DFT results

orthorhombic GaAlBAs3 (Imm2) | HSE | calculated bandgap 1.36 eV
monoclinic CdZn3S3Se (Cm), (0 1 0) slab, 3.9 Å thick film | r²SCAN | calculated bandgap 3.23 eV